Calculated properties

| Crystal | Symmetry | Case | Method | Volume per atom [A^3/atom] |
|---|---|---|---|---|
| rhombohedral ordered Ta0.625Nb0.375C | R3m | uniaxially strained by +0.75% along [0001] | DFT (PBE) | 11.3 |
| tetragonal ordered Mg0.75Zn0.25O | P4/mmm | - | revPBE+D3(BJ) | 9.6 |
| CsMn4O8 | I4/m | - | PBE+U | 12.0 |
| trigonal ordered Hg0.5Mg0.5Se | P3m1 | ordering with P3m1 symmetry, 38% of pairs unlike | SevenNet-l3i5 (machine-learned potential) | 29.0 |
| rock-salt SnP | Fm-3m | - | DFT (PBE) | 21.8 |
| tetragonal ordered Cs0.5Rb0.5PbBr3 | P4/mmm | - | DFT (PBEsol) | 40.3 |
| rhombohedral Ga2CS | R3m | - | DFT (PBE) | 16.9 |
| tetragonal KGaSe2 | I-42d | +0.8% (001) biaxial strain | DFT (PBEsol) | 28.5 |
| MgCd5S3Se3 | P3m1 | -0.5% biaxial strain in the (0001) plane | DFT (PBE) | 27.3 |
| rhombohedral MgAl4 | R-3m | - | DFT (PBE) | 17.6 |
| WSSe | P-6m2 | +0.8% biaxial strain in the (0001) plane | GFN1-xTB (tight binding) | 18.1 |
| tetragonal ordered AlP0.75As0.25 | P-4m2 | - | r2SCAN meta-GGA | 21.1 |